Calculated properties

At the HSE06 with spin–orbit coupling level, CB electrons in ZnInAsSe [R3m] shows a maximum power factor per unit relaxation time (PF/τ) at 300 K of 1.1 ×10¹⁰ W/(m K² s), a maximum power factor per unit relaxation time (PF/τ) at 600 K of 3.0 ×10¹⁰ W/(m K² s) and a maximum power factor per unit relaxation time (PF/τ) at 900 K of 5.5 ×10¹⁰ W/(m K² s).
At the r2SCAN level, SmRhO3 [Pnma] (at 300 K) shows a lattice thermal conductivity along the a axis of 8.7 W/mK, a κ$_{L}$ along b of 6.6 W/mK and a lattice thermal conductivity along the c axis of 7.0 W/mK.
At the r2SCAN level, Zn3InGaO6 [R3m] shows a maximum phonon wavenumber of 673 1/cm, an ω$_{LO}$,max at Γ of 639 1/cm, an average phonon frequency of 335 1/cm, a Debye temp. (from avg. phonon frequency) of 644 K, a widest gap in the phonon density of states of 0 1/cm and a vibrational energy at 0 K of 62.4 meV atom⁻¹.
According to r2SCAN and r2SCAN+rVV10, ZnBeTe$_{2}$ [Pmn2$_{1}$] has an electronic dielectric constant of 7.29, an ionic part of the relative permittivity of 1.86, a refractive index (RI) of 2.70, an optical birefringence of 0.034, a normal-incidence reflectance below the band gap of 0.211 and an α$_{e}$ of 16.3 Å³ per formula unit.
At the r2SCAN level, LaGeSbO$_{6}$ [P312] (remark: signs depend on the cell's orientation) shows a piezo constant e14 of 0.09 C/m2 and a piezo constant e22 of -0.24 C/m2.
At the r2SCAN level, NdPtAl [Pnma] shows a resistivity temperature coefficient α at 300 K of 0.35 % per K, a specific electrical resistance at 77 K of 12 μΩ cm, a 8 nm wire resistivity at 300 K along the best of three axes of 64 μΩ cm, a current-weighted carrier mean free path ℓ (300 K) of 4.1 nm, a transport relaxation time τ$_{tr}$ (Drude model, 300 K) of 7.4 fs and an electron thermal conductivity k$_{e}$ at 300 K (WF law) of 12 W/mK.
At the r2SCAN level, LiPdAl$_{2}$ [Fm$\bar{3}$m] shows a lattice vibrational free energy at 50 K of 48 meV atom⁻¹, a lattice vibrational free energy at 100 K of 46 meV atom⁻¹, a lattice vibrational free energy at 200 K of 34 meV atom⁻¹, a lattice vibrational free energy at 298 K of 14 meV atom⁻¹, a lattice vibrational free energy at 600 K of -90 meV atom⁻¹ and a lattice vibrational free energy at 1000 K of -285 meV atom⁻¹.
At the r2SCAN level, scheelite DyVO$_{4}$ (calculated at 300 K) shows a median mean free path (MFP) of heat-conducting phonons of 35 nm, a median group velocity v$_{g}$ of the heat carriers of 3.0 km s⁻¹ and a median phonon lifetime (heat-carrying modes) of 9.4 ps.
According to r2SCAN+rVV10, ZnGa$_{2}$Te$_{4}$ [I$\bar{4}$2m] (calculated at 300 K) has a median mean free path (MFP) of heat-conducting phonons of 73 nm, a median group velocity v$_{g}$ of the heat carriers of 1.7 km s⁻¹ and a median phonon lifetime (heat-carrying modes) of 39 ps.
At the r2SCAN with spin–orbit coupling level, holes in the valence band of gamma-PbGe$_{4}$O$_{9}$ shows a maximum power factor per unit relaxation time (PF/τ) at 300 K of 14 ×10¹⁰ W/(m K² s), a maximum power factor per unit relaxation time (PF/τ) at 600 K of 17 ×10¹⁰ W/(m K² s) and a maximum power factor per unit relaxation time (PF/τ) at 900 K of 17 ×10¹⁰ W/(m K² s).
According to r2SCAN+rVV10 and r2SCAN, Pb3SI3Br [P21/m] has an electron polaron coupling constant α of 2.28, a binding energy of the electron polaron of 34 meV, an electron effective mass including polaronic renormalisation of 0.72 m₀, a Fröhlich coupling constant α for holes of 3.38, a polaronic binding energy of a hole of 52 meV and a polaron-renormalised hole mass of 2.2 m₀.
According to r2SCAN, CdZnO$_{2}$ [Pmn2$_{1}$] has a C11 of 166 GPa, a C12 of 85.2 GPa, a C13 of 106 GPa, a C22 of 194 GPa, a C23 of 127 GPa and a C33 of 130 GPa.